Simulation summary

With RPBE//rev-vdW-DF2, we obtain for HCOOH adsorbed on Rh(111) precovered with 3.0 CH2CHCH2 per nm² (1.01 nm² cell) (remark: the same calculation in rev-vdW-DF2 missed its lab check on clean surfaces; an adsorbed state may be short-lived) an adsorption energy relative to that on the clean surface (positive = destabilized) of 0.45 eV.
With rev-vdW-DF2, we obtain for CH₃CH₂O adsorbed on the Mo(110) surface precovered with 1.7 × 10^14 C₆H₆/cm² (1.75 nm² cell) (remark: this method missed its lab check on clean surfaces; the clean surface's cell may differ in width) an adsorption energy relative to that on the clean surface (positive = destabilized) of 0.12 eV.